Calculations on a Si atom (bonded to 3 O at 1.64 to 1.66 Å and 1 Si at 2.59 Å; 1.9 Å from the defect's centre; 2.1 Å into the amorphous SiO2 from the interface at the Si face (0001) of 4H-SiC) at an O vacancy with added F (charge -1; 0.8 Å into the amorphous SiO2 from the interface at the Si face (0001) of 4H-SiC) in a stack of SiO2 on the polar faces of 4H-SiC with HSE06 ΔSCF (remark: atoms' shifts narrowly missed their lab check; one small model of the interface; the passivant doesn't stay bonded at the defect; the frozen core made Si's shifts 12% too large in test molecules; includes this model's interface dipole) yield a Si 2p BE shift (reference: mean peak position inside defect-free 4H-SiC) of 1.00 eV. With r²SCAN ΔSCF on HSE06 geometries, we obtain for a Si atom (bonded to 1 H at 1.60 Å, 1 O at 1.61 Å and 2 Si at 2.34 to 2.38 Å; bonded to the added H; 1.0 Å into the Si from the interface) at interstitial H (charge +1; 1.3 Å into the Si from the interface) in a stack of SiO2 on Si(110) (remark: atoms' shifts narrowly missed their lab check; one small model of the interface; a final state kept from drawing electrons into an empty level; the frozen core made Si's shifts 12% too large in test molecules) a ΔBE (Si 2p, same atom, with defect minus without) of 1.26 eV. Calculations on a Si atom (bonded to 1 F at 1.60 Å, 1 O at 1.65 Å, 1 Si at 2.31 Å and 1 Ge at 2.33 Å; bonded to the added F; 0.7 Å into the Si0.75Ge0.25 from the Si0.75Ge0.25/SiO2 interface at the channel's upper face) at a Si dangling bond (backed by one Ge, one O and one Si) with added F (charge 0; 0.2 Å into the Si0.75Ge0.25 from the Si0.75Ge0.25/SiO2 interface at the channel's upper face) in a stack of HfO2/SiO2 on s-Si0.75Ge0.25(001) (pseudomorphic to Si) with HSE06 ΔSCF (remark: atoms' shifts narrowly missed their lab check; one small model of the interface; the alloy is an ordered stand-in; the frozen core made Si's shifts 12% too large in test molecules) yield a ΔBE (Si 2p, same atom, with defect minus without) of 0.94 eV. Calculations on the S–H complex (S_C–H_i) in 4H-silicon carbide [P63mc, No. 186] (4H polytype, charge +1, on the C site with 4 Si at 1.89 Å, atom: Si with 1 H at 1.50 Å, 3 C at 1.86 Å and 1 S at 2.34 Å, 1.5 Å from the defect) with HSE06 ΔSCF on r²SCAN geometries (remark: such values missed their lab check; the frozen core may make Si's shifts 10 to 20% too large) yield a Si 2p core-level shift relative to the same site in the perfect crystal of 0.13 eV and a Si 2p core-level binding energy shift relative to the average over Si sites in the perfect crystal of 0.14 eV.